| Formula | Symmetry | Functional | g(E_F) [per eV per atom] |
|---|---|---|---|
| Pb2Bi2Te5 | #164 | r2SCAN+rVV10 | 0.069 |